DFT results

LiPdAl2 in Fm-3m, no. 225, r2SCAN structure
functional: r2SCAN+SOC + Boltzmann transport with a constant mean free path
remark: not checked against measurements
Δρ⊥/ρ0 (orbital, averaged over three axes, Bλ = 100 T·nm): 0.52 %
Δρ⊥/ρ0 (orbital, averaged over three axes, Bλ = 1000 T·nm): 18 %
longitudinal orbital MR (three-axis average, field × mean free path = 100 T nm): 0.33 %
longitudinal orbital MR (three-axis average, field × mean free path = 1000 T nm): 15 %

Sr5Sn3 in I4/mcm, no. 140, r2SCAN structure
functional: LAK + Boltzmann transport with a constant mean free path
remark: not checked against measurements; the structure isn't fully relaxed; its Fermi surface is small, so slight doping could change this greatly
Δρ⊥/ρ0 (orbital, averaged over three axes, Bλ = 100 T·nm): 4.1 %
Δρ⊥/ρ0 (orbital, averaged over three axes, Bλ = 1000 T·nm): 150 %
longitudinal orbital MR (three-axis average, field × mean free path = 100 T nm): 0.52 %
longitudinal orbital MR (three-axis average, field × mean free path = 1000 T nm): 4.8 %

Lu5Si3C in P6_3/mcm, no. 193, r2SCAN structure
functional: PBEsol + Boltzmann transport with a constant mean free path
remark: not checked against measurements
Δρ⊥/ρ0 (orbital, averaged over three axes, Bλ = 100 T·nm): 2.4 %
Δρ⊥/ρ0 (orbital, averaged over three axes, Bλ = 1000 T·nm): 42 %
longitudinal orbital MR (three-axis average, field × mean free path = 100 T nm): 1.0 %
longitudinal orbital MR (three-axis average, field × mean free path = 1000 T nm): 15 %

BaPt5 in P6/mmm, r2SCAN structure
functional: LAK + Boltzmann transport with a constant mean free path
remark: not checked against measurements
Δρ⊥/ρ0 (orbital, averaged over three axes, Bλ = 100 T·nm): 3.2 %
Δρ⊥/ρ0 (orbital, averaged over three axes, Bλ = 1000 T·nm): 59 %
longitudinal orbital MR (three-axis average, field × mean free path = 100 T nm): 1.3 %
longitudinal orbital MR (three-axis average, field × mean free path = 1000 T nm): 14 %